DFT results

We ran SevenNet-l3i5 (machine-learned potential) on Ru3Ga (space group P63/mmc) and found that its heat of formation is 0.02 eV per atom. We ran PBE on the (001) surface of K2PdF4 (space group I4/mmm) (19.2 Å film) (remark: doubtful: it includes the strain energy of another functional's geometry) and found that its γ_surf is 0.20 J/m². We ran LDA on a neutral C vacancy in GeSi4C (space group P3m1) (24-atom cell) (remark: doubtful) and found that its DOS within ~0.4 eV of EF is 0.188 states/eV per atom. We ran PBEsol on rhombohedral Sc3BIn (space group R-3m, rhombohedral) and found that its computed band gap is 0.00 eV. We ran PET-OMat-S (machine-learned potential) on trigonal In2Al4AsP5 (space group P3m1, trigonal) and found that its shear modulus (VRH average) is 39.06 GPa, its polycrystalline Young's modulus (Hill) is 98.99 GPa, its elastic constant C11 is 125.7 GPa, its elastic constant C12 is 48.72 GPa, its elastic constant C13 is 35.66 GPa and its elastic constant C33 is 145.8 GPa. When tetragonal barium peroxide (001) (13.7 Å thick film) is calculated with HSE06@PBE, the computed lowest direct band-gap energy E_dir is 3.994 eV. When an atomically thin sheet of monoclinic ordered In0.75Ga0.25Se (space group Pm, monoclinic) (2L) is calculated with revPBE+D3(BJ) (remark: doubtful), the ionization potential (IP) is 5.68 eV. We ran PBEsol on K replacing Ba (12-fold site) in trigonal Ba3SrNb2O9 (space group P-3m1, trigonal) (on 1 of 6 sublattice sites) (remark: doubtful) and found that its energy of substitution is 4.43 eV.